MS2 predicts that trigonal Ag$_9$Ga$_2$Sn in P$\bar{3}$m1, trigonal (remark: doubtful: it includes the strain energy of another functional's geometry) has an Ag$_3$Ga–Ag$_3$Sn mixing energy (Pm$\bar{3}$m endmembers as reference) of 7.041 meV/atom.
GGA-PBEsol predicts that monoclinic ordered Ag$_2$Se$_{0.5}$Te$_{0.5}$(010) surface in Pc, monoclinic (4.3 Å thick film) has an ionization potential of 5.05 eV.
GGA-PBE gives a neutral silicon-on-tin antisite defect in tetragonal ordered Si$_{0.75}$Sn$_{0.25}$ in P$\bar{4}$m2, tetragonal (+1.6% biaxial strain in the (001) plane, 32-atom supercell) a mean outward relaxation of the nearest neighbours around the defect of -0.180 Å and a max. displacement of host atoms of 0.180 Å.
HSE gives orthorhombic Al$_3$PN$_2$ in Cmc2$_1$, orthorhombic a theoretical minimum direct band gap of 3.566 eV.
PBEsol+D3(BJ) predicts that a neutral vacant silicon site (site 2 of 2) in orthorhombic ordered Sn$_{0.25}$Si$_{0.75}$O$_2$ in Cmmm, orthorhombic (24-site supercell) (remark: doubtful: the moment doesn't fit the electron count, so bands are partly filled on this k-mesh) has a net spin magnetisation per cell of 1.269 μB and a maximum local spin moment of 0.616 μB.
PET-OMAD-S (machine-learned potential) gives tetragonal ordered In$_{0.8}$Al$_{0.2}$P in I$\bar{4}$, tetragonal a compression modulus of 68 GPa.
SevenNet-0 (machine-learned potential) predicts that a Sn-on-Al substitution (Sn_Al) in AlInGa₂O₆ in No. 146 (substituted fraction x = 1/4) has a substitution energy E$_{sub}$ of 4.10 eV.
PBE0@PBE predicts that the (110) surface of zinc-blende CdTe in F-43m (11.7 Å film) has a theoretical E$_g$ of 2.57 eV. When bulk CdTe (zinc blende, F-43m) is measured, the band gap is 1.47 eV (298 K).
PBE+D3 gives orthorhombic CuBiTeSe(010) surface in Pmc2$_1$, orthorhombic (8.7 Å thick film) a theoretical E$_g$ of 0.16 eV.
GGA-PBEsol predicts that a neutral Nb vacancy in a sheet of WNbTe4 (36-atom cell, from the pure elements) has an E$_f$ of 2.84 eV.
AM05 gives the neutral hydrogen interstitial in tetragonal SnS$_2$ in I$\bar{4}$2d, tetragonal (30-atom host supercell, Sn-rich regime) (remark: doubtful: it includes the strain energy of another functional's geometry) an E$_f$ of 0.67 eV.
r²SCAN gives a neutral vacant zinc site in tetragonal BaZnAsF in P4/nmm, tetragonal (32-atom supercell, elemental reference states) (remark: doubtful) an E$_f$ of 1.92 eV.
DFT-LDA predicts that trigonal In$_2$GaAlSb$_4$(11$\bar{2}$0) surface in P3m1, trigonal (11.2 Å thick film) has an ionization potential of 4.83 eV.
DFT-LDA gives a neutral Si vacancy in Pt10HgPbSi2 in Pmmm (28-atom cell, from the pure elements) (remark: doubtful: it includes the strain energy of another functional's geometry) an E$_f$ of 4.77 eV.
DFT-LDA predicts that the (11-20) surface of Zr2N2S in P63/mmc (5.4 Å film) has an ionization potential of 6.42 eV.
r²SCAN gives the (010) surface of BiSeI in Pnma (6.3 Å film) a surface energy per unit area of 0.37 J/m^2.
rev-vdW-DF2 gives an isolated sheet of tetragonal AgPb$_4$O$_4$Cl in P4/n, tetragonal (2L) an electron affinity (EA) of 3.20 eV.
PBE0@PBE predicts that InAlPAs in Pm has a theoretical minimum direct band gap of 2.393 eV.
DFT-LDA predicts that tetragonal CoNiSi$_4$(101) surface in P4/mmm, tetragonal (12.3 Å thick film) has a work function of 5.03 eV.
r2SCAN+rVV10 gives the (111) surface of Rb2SbCl6 in Fm-3m (11.7 Å film) a DOS within ~0.2 eV of E$_F$ of 0.366 states/eV per atom.
DFT-LDA predicts that an isolated sheet of ordered Al$_{0.75}$Ga$_{0.25}$Te (remark: doubtful: it includes the strain energy of another functional's geometry) has a mixing energy relative to isostructural AlTe and GaTe sheets of -9.036 meV/atom.
GGA-PBEsol gives Laves phase Mg$_2$Cu$_3$Si an enthalpy of formation of -0.27 eV per atom.
r²SCAN predicts that a neutral beryllium-on-gallium antisite defect in rhombohedral Be$_2$Ir$_4$GaAl in R$\bar{3}$m, rhombohedral (32-site supercell) has a mean outward relaxation of the nearest neighbours around the defect of -0.054 Å and a max. displacement of host atoms of 0.057 Å.
r²SCAN gives Zr4NiPd3Sn4 in P-43m an enthalpy of formation of -0.84 eV per atom.